First-principles data

With DLPNO-CCSD(T)/CBS//B3LYP-D4 plus ωB97M-V/SMD solvation, we obtain for hydrolysis of the B-O bond in B(OH)2-OSi(OH)3 (a borosilicate glass cluster model) by water in aqueous solution (1 extra explicit H2O, pure water with no added etchant, stepwise via adduct) (remark: this method missed its lab check) a Δ‡G at 25 °C (greatest increase from the reactants or any preceding local minimum) of 91.8 kJ mol⁻¹ and a base-10 logarithm of the per-bond Eyring rate (s⁻¹) in neat water at 25 °C of -3.3.

With LC-ωPBE-D3(BJ)/SMD//B3LYP-D4, we obtain for the aqueous cleavage of the Si-C bond of SiF3-C6H5 (a cluster model of a low-k film, as made or after a plasma) by acid hydrolysis with H3O⁺ (3 further explicit waters, etchant at 1 mol/L, an alternative to the lowest path found, associative path) (remark: this method missed its lab check; probably too high, as the hydronium must stay beside the bond) a Δ‡G at 25 °C (greatest increase from the reactants or any preceding local minimum) of 153.7 kJ mol⁻¹.

With ωB97M-V/C-PCM//B3LYP-D4, we obtain for neutral Ge–Si bond hydrolysis in GeH2(SiH3)–SiH3 (SiGe cluster model) in water (direct pathway with no adduct intermediate, in pure water, 6 extra water molecules treated explicitly) (remark: this method missed its lab check; rough, as its top isn't a saddle; ωB97M-V's barriers for Ge and SiGe are far above those from measured etch rates) a Δ‡G at 25 °C (greatest increase from the reactants or any preceding local minimum) of 204.5 kJ mol⁻¹ and a base-10 logarithm of the per-bond Eyring rate (s⁻¹) in neat water at 25 °C of -23.0.

Calculations on H3O⁺-assisted Si–O bond cleavage by HF in the low-k organosilicate cluster model Si(CH3)F2-OSiH3 in aqueous solution (microsolvated by 3 additional H2O, c(preassociated etchant) = 1 mol/L, competing associative path, not the lowest path found) with ωB97M-V/SMD//B3LYP-D4 (remark: this method missed its lab check) yield a Δ‡G at 25 °C (greatest increase from the reactants or any preceding local minimum) of 66.8 kJ mol⁻¹.

With ωB97M-V/SMD//B3LYP-D4, we obtain for the aqueous cleavage of the Si-N bond of Si(NH2)2(OH)-N(SiH3)2 (a cluster model of silicon nitride) by HF with HCl (3 further explicit waters, etchant at 1 mol/L, its parts already together, an alternative to the lowest path found, associative path) (remark: this method missed its lab check; ωB97M-V's Si-N barriers are far below those from measured etch rates) a Δ‡G at 25 °C (greatest increase from the reactants or any preceding local minimum) of 59.1 kJ mol⁻¹.

With PBE0-D3(BJ)/SMD//B3LYP-D4, we obtain for aqueous Ge–N bond cleavage by HF and H3O⁺ in the GeF3-NH2 cluster model of an oxidized germanium nitride surface (microsolvated by 3 additional H2O, c(preassociated etchant) = 1 mol/L, competing associative path, not the lowest path found) (remark: this method missed its lab check; rough, as a constrained structure stands in for a saddle) a Δ‡G at 25 °C (greatest increase from the reactants or any preceding local minimum) of 98.4 kJ mol⁻¹.

Calculations on F⁻-induced Si–Si bond scission in the silicon model cluster SiF3–SiH2OH in water (3 additional explicit water molecules, 1 M etchant, associative mechanism) with r²SCAN-D4/SMD//B3LYP-D4 (remark: this method missed its lab check) yield a Δ‡G at 25 °C (greatest increase from the reactants or any preceding local minimum) of 87.1 kJ mol⁻¹ and a log10 k (Eyring, per bond, k in s⁻¹, 25 °C, 1 M etchant) of -2.5.

Calculations on the aqueous cleavage of the Ga-P bond of Ga(OH)2(H2O)-PH2 (a cluster model of GaP) by H3PO4 (3 further explicit waters, etchant at 1 mol/L, a path on which the metal first binds the new group) with ωB97M-V/C-PCM//B3LYP-D4 (remark: this method missed its lab check; the metal has fewer neighbors than in many solids, so may react far more easily than its film; the metal may hold too few waters; ωB97M-V's barriers on metals are below measured ones) yield a Δ‡G at 25 °C (greatest increase from the reactants or any preceding local minimum) of 72.7 kJ mol⁻¹ and a log10 k (Eyring, per bond, k in s⁻¹, 25 °C, 1 M etchant) of 0.1.

With ωB97M-V/SMD//B3LYP-D4, we obtain for the splitting of the Ge–N bond of GeF3-NHGe(OH)3 (a molecular model of the oxidised surface of germanium nitride) on reaction with HF in water (3 additional explicit water molecules, 1 M etchant, associative mechanism) (remark: this method missed its lab check) a ΔG‡ at 25 °C (maximum rise in G from the reactants or any prior on- or off-path minimum) of 57.0 kJ mol⁻¹ and a log10 k (Eyring, per bond, k in s⁻¹, 25 °C, 1 M etchant) of 2.8.

With ωB97M-V/SMD//B3LYP-D4, we obtain for the reaction of HCl with InCl2(H2O)–OIn(OH)2(H2O) (model compound for In2O3) that cleaves the In–O linkage in aqueous solution (via initial addition of the incoming ligand to the metal, 1 M etchant as a preformed complex, 3 added explicit waters) (remark: this method missed its lab check; the metal has fewer neighbors than in many solids, so may react far more easily than its film; the metal may hold too few waters; ωB97M-V's barriers on metals are below measured ones; forms with a further bridge, which can be much lower, were left out) a Δ‡G at 25 °C (greatest increase from the reactants or any preceding local minimum) of 42.3 kJ mol⁻¹ and a decadic logarithm of the Eyring–Polanyi rate per bond in s⁻¹ at 25 °C with the pre-formed etchant complex at 1 mol dm⁻³ of 5.4.

With ωB97M-V/C-PCM//B3LYP-D4, we obtain for Hf(OH)F2–OHf(OH)3 + H3O⁺(aq) (Hf–O acid hydrolysis, HfO2 cluster model) (3 additional explicit water molecules, 1 M etchant, hydrolysis) (remark: this method missed its lab check; the metal has fewer neighbors than in many solids, so may react far more easily than its film; the metal may hold too few waters; ωB97M-V's barriers on metals are below measured ones; forms with a further bridge, which can be much lower, were left out) a Δ‡G at 25 °C (greatest increase from the reactants or any preceding local minimum) of 73.7 kJ mol⁻¹ and a log10 k (Eyring, per bond, k in s⁻¹, 25 °C, 1 M etchant) of -0.1.

Calculations on the aqueous cleavage of the Si-Cl bond of Si(SiH3)3-Cl (a cluster model of silicon after a halogen's etch) by HO2⁻ (keeping its O-O bond) (1 M etchant, 3 more waters treated explicitly, associative channel, distinct from the lowest-lying path found) with r²SCAN-D4/SMD//B3LYP-D4 (remark: this method missed its lab check; rough, as a constrained structure stands in for a saddle) yield a Δ‡G at 25 °C (greatest increase from the reactants or any preceding local minimum) of 26.1 kJ mol⁻¹.

With ωB97M-V/C-PCM//B3LYP-D4, we obtain for the aqueous cleavage of the Si-H bond of Si-H at a corner of a ten-atom cage cut from silicon and capped with H, as on a (111) face (a cluster model of silicon) by water (helped by H3PO4) (1 M etchant, 3 more waters treated explicitly, direct channel with no intermediate adduct, distinct from the lowest-lying path found) (remark: this method missed its lab check) a Δ‡G at 25 °C (greatest increase from the reactants or any preceding local minimum) of 168.9 kJ mol⁻¹.

With ωB97M-V/C-PCM//B3LYP-D4, we obtain for Ti–O bond cleavage in Ti(OH)3-OTi(OH)3 (TiO2 cluster model) by two HF molecules in aqueous solution (+3 explicit H2O, 1 M etchant in already associated form, alternative to the lowest route found, entering ligand binds the metal first) (remark: this method missed its lab check; the metal has fewer neighbors than in many solids, so may react far more easily than its film; the metal may hold too few waters; ωB97M-V's barriers on metals are below measured ones; forms with a further bridge, which can be much lower, were left out) a Δ‡G at 25 °C (greatest increase from the reactants or any preceding local minimum) of 71.2 kJ mol⁻¹.

Calculations on F⁻-induced Si–O bond scission in the SiO2 model cluster Si(OSiH3)F2-OSiH3 in water (1 M etchant, 4 more waters treated explicitly, associative channel, distinct from the lowest-lying path found) with PBE0-D3(BJ)/SMD//B3LYP-D4 (remark: this method missed its lab check) yield a Δ‡G at 25 °C (greatest increase from the reactants or any preceding local minimum) of 48.6 kJ mol⁻¹.

Calculations on the reaction of HBr with Al(OH)2(H2O)–NHAl(OH)2(H2O) (model compound for AlN) that cleaves the Al–N linkage in aqueous solution (3 more explicit waters, c(etchant) = 1 mol/L, etchant preassembled, direct reaction with no adduct, alternative to the lowest route found) with ωB97M-V/C-PCM//B3LYP-D4 (remark: this method missed its lab check; the metal has fewer neighbors than in many solids, so may react far more easily than its film; the metal may hold too few waters; ωB97M-V's barriers on metals are below measured ones; forms with a further bridge, which can be much lower, were left out) yield a Δ‡G at 25 °C (greatest increase from the reactants or any preceding local minimum) of 79.0 kJ mol⁻¹.